At the PBEsol level, the band of the twist of BH2 bonded to two Ge (mixed with the wag of H bonded to B and Ge; one mode per cell) at the reacting site after the step B2H6(g) → BH3* + BH3(g) (at the two atoms of one dimer (bare Ge and bare Ge)) on otherwise H-covered Si(001)-2×1, with its top layer of Ge (2.4 nm² cell) (remark: the product may have lower forms) shows a harmonic vibrational wavenumber ν̃ of 891 1/cm.

According to r2SCAN+rVV10, a short-circuited Al(111)/wurtzite Ga0.67Sc0.33N(0001)/Al(111) capacitor (8 cation planes thick, ordered alloy with zigzag chains of the rarer cation, fcc Al strained to fit the film, single domain, at the interface that the polarization points toward) (remark: not checked against measurements; an electrode reconstructed; an interface reacted) has an interfacial separation (outermost film cations to first electrode plane) of 2.63 Å, a buckling of the first electrode layer of 0.14 Å, a Bader charge summed over the near half of the electrode, per interface area of -0.20 e/nm², a Bader atomic charge averaged over the film's outermost N atoms of -1.65 e and a maximum N–cation rumpling at the film's termination (positive for N outward) of -0.59 Å.

According to r²SCAN, one impact of a neutral 35 eV Ar atom on NH2- and NH-containing a-Si3N4 in a rearranged atomic configuration (incident along the normal, aimed at a point 0.1 Å from the middle of the widest gap between the top atoms, on a line that passes 1.87 Å from H 2.1 Å below the top and 0.54 Å from N 3.1 Å below the top, slab at 0 K, at the moment of the greatest force on the projectile) (remark: not checked against measurements; one trajectory, not a mean; a learned potential made the glass) has a potential energy change ΔE_pot from the resting slab and far-off projectile of 12.24 eV.

According to transition-state theory with Eckart tunneling on r2SCAN-D4//ωB97X-D3(BJ), the gas-phase reaction MoO2Br2 + Si(OH)(CH3)(OSiH3)2 → MoO(OSi(CH3)(OSiH3)2)(OH)Br2 (second reactant: a molecular model of a silanol beside a methyl; surface modeled: a low-k organosilicate) (remark: not checked against measurements) has a log10 k at 100 °C (high-pressure limit, k in cm³ molecule⁻¹ s⁻¹) of -23.9, a log10 k at 200 °C (high-pressure limit, k in cm³ molecule⁻¹ s⁻¹) of -22.6, a log10 k at 300 °C (high-pressure limit, k in cm³ molecule⁻¹ s⁻¹) of -21.8 and a log10 k at 400 °C (high-pressure limit, k in cm³ molecule⁻¹ s⁻¹) of -21.1.

According to r2SCAN+rVV10, (2,4-dimethylpentadienyl)(ethylcyclopentadienyl)ruthenium adsorbed on a full inhibitor layer of aniline (bound by aniline → C6H6N* + ½ H2; 1.9 per nm²), less one molecule per cell, on clean Ru(0001) (in-plane cell area 1.57 nm²) has a shortest adsorbate–surface C–Ru distance (C of the adsorbate, Ru of the surface) of 2.35 Å, a height of the precursor's Ru relative to the undisturbed layer's topmost non-H atom of 2.1 Å and a Bader net charge of the adsorbate of -0.10 e.

According to ωB97M-V//r2SCAN+rVV10, pinacolborane adsorbed on amorphous HfO2 with 6.7×10¹⁴ OH/cm² (in-plane cell area 1.19 nm²) (remark: not checked against measurements; includes a surface proton's move; one patch of a glass that a learned potential made) has a non-dissociative adsorption energy (negative if bound) of -1.58 eV.

According to r2SCAN ΔSCF, an Al atom (bonded to 1 O at 2.01 Å and 8 Ti at 2.74 to 3.12 Å; in the electrode's outer plane) in a stack of amorphous HfO2 film with Ti3AlC(001) top and bottom electrodes (remark: atoms' shifts narrowly missed their lab check; one small model of the interface; the stack's own moments are left out; the frozen core made Al's shifts 12% off in test molecules) has a shift in Al 2p binding energy from its average over the electrode's interior aluminum atoms of 0.39 eV.

At the rev-vdW-DF2 level, Ta(HCl)(NH2)Cl2(ads) → Ta(NH2)Cl2(ads) + HCl(ads) on ε-TaN(10-11) (N termination) (remark: a reactant or product has no intact minimum) shows a Ta–Cl distance in the transition state, breaking bond of 3.14 Å, a rigid-slab imaginary frequency at the first-order saddle point, given as a positive number of 50 1/cm, a net Bader charge of the adsorbate at the transition state of 0.08 e and a ΔE_ZPE‡ for the forward reaction of -0.02 eV.